crystal	symmetry	case	method	remark	result
SiC	P6$_3$mc	Ta on Si's site at the threading edge (a-type) dislocation, 4H polytype, Burgers vector 1/3⟨11-20⟩, line along [0001], glide plane (1-100), lowest core structure found, one defect per 10.1 Å of line	r²SCAN	not checked against measurements	transition level above the bulk valence band (+1/0, at the core) 0.85 eV; transition level above the bulk valence band (+1/0, in the bulk) 2.17 eV
amorphous GaZnO_x (Ga/Zn = 2/1)	-	Ga atom (bonded to 4 O; 2.94 Å from the defect) at an O vacancy (charge 0; the missing O was bonded to 2 Ga and 1 Zn; nearest metals Ga at 1.5 Å, Ga at 1.5 Å, Zn at 2.3 Å, Ga at 2.9 Å and Ga at 3.3 Å)	r²SCAN	not checked against measurements; a learned potential made the glass; with the core hole its sign may differ	initial-state Ga 1s binding-energy shift (relative to its element's mean in the defect-free film) 0.04 eV; initial-state Ga 1s binding-energy shift (relative to the same atom without the defect) 0.00 eV